DFT results

formula, case, method, remark, ⁶⁷Zn NQCC (C_Q) [MHz]
amorphous-phase InGaZnO4, "Zn atom (bonded to 5 O; 3.88 Å from the defect) at interstitial H (charge -1; as H on metal; nearest metals Zn at 1.6 Å, Zn at 1.8 Å, In at 2.7 Å, In at 2.7 Å and Zn at 3.2 Å)", HSE06 on r2SCAN geometries, such values missed their lab check; a learned potential made the glass; usually not the lowest form at this charge; includes a lasting rearrangement of the glass, 22.0